Computed values

Calculations on aqueous [Zr(C2H6O7P2)(H2O)6]²⁺ (square antiprismatic, singlet, ligand bound by 2 phosphoryl O, protonated at alcohol O and phosphoryl O ×2; ligand, in any protonation state: 1-hydroxyethane-1,1-diphosphonate) with B3LYP-D4/C-PCM with no outer waters yield a shortest bond length from Zr to the ligand's phosphoryl O of 2.065 Å, a longest bond length from Zr to the ligand's phosphoryl O of 2.110 Å, a shortest Zr–O(aqua) bond length of 2.252 Å and a longest Zr–water bond distance of 2.287 Å.